Q: What does r2SCAN, averaged at 300 K give for lithium copper thorium iodide (LiCuThI6) (P3)?
A: The avg. m_h* is 2.09 m0.